{"compound": "CH3CH2C adsorbed on Ru(10-15)", "method": "optB88-vdW//rev-vdW-DF2", "remark": "the same calculation in rev-vdW-DF2 missed its lab check", "formation energy (against CH4(g) and H2(g)) [eV]": 1.53}
{"compound": "F_O in a-InGaZnO4", "system": "at an O site originally bonded to Ga at 1.88 Å, Zn at 2.06 Å, Ga at 2.15 Å, In at 2.18 Å, Fermi level at the conduction band minimum, against ½F2 and ½O2", "method": "HISS", "remark": "a learned potential made the glass; not checked against measurements; one site in one model; may include the glass's own relaxation", "formation energy (charge +1) [eV]": -1.07, "formation energy (charge -1) [eV]": 0.69}